First-principles data

## wurtzite-structure (B4) CoO(0001) with 5.7 bridging OH per nm², standing in for the native oxide of cobalt, reaction Hf(NEtMe)4 → Hf(NEtMe)3* + NEtMe* (with further changes of bonds; Hf(NEtMe)4 = tetrakis(ethylmethylamido)hafnium), 1.40 nm² supercell, gas pressure 10 Pa
transition-state theory on optB88-vdW//r2SCAN+rVV10 results
remark: r2SCAN+rVV10 missed its lab check on sticking probabilities; a higher saddle may lie on the way; includes a rearrangement of the surface; this method nearly closes the oxide's gap; with estimated vibrations
log10 of the rate constant from the adsorbed state in s⁻¹ at 250 °C: 9.2

## ZrF4(-111) in the β phase, top Zr atom (originally bonded to 6 F) carrying 3 Cl (the surface has 3 F fewer), surface unit cell of 1.80 nm²
r2SCAN+rVV10 results
remark: a state may be metastable
Bader charge on Zr: 2.66 e
overall QTAIM (Bader) charge of the ligands: -1.82 e
Zr atom outward displacement: 0.22 Å
shortest zirconium–surface bond length: 2.07 Å
number of bonds anchoring the zirconium atom to the surface that remain: 3

## wurtzite CdSe (#186), magnesium-for-cadmium substitution
r2SCAN+rVV10 with HSE06 band edges results
sole stable charge state: 0.00 e

## Ge–Ge bond cleavage by water in the Ge cluster model GeF3-GeH3 in the aqueous phase, 3 additional explicit water molecules, pure water, associative mechanism
PBE0-D3(BJ)/SMD//B3LYP-D4 results
remark: this method missed its lab check
Gibbs energy change ΔG for forming the prereaction complex from the separated reactants at 25 °C: 24.3 kJ mol⁻¹
Gibbs free energy of the first intermediate (adduct) relative to the separated reactants at 25 °C: 11.7 kJ mol⁻¹
ΔG of the second intermediate vs. separated reactants (adduct, 25 °C): 36.6 kJ mol⁻¹
Gibbs energy of the third transition state relative to the separated reactants (Ge-Ge breaks and 2 H transfers, 25 °C): 186.6 kJ/mol
ΔG of the product complex vs. separated reactants (25 °C): 28.3 kJ mol⁻¹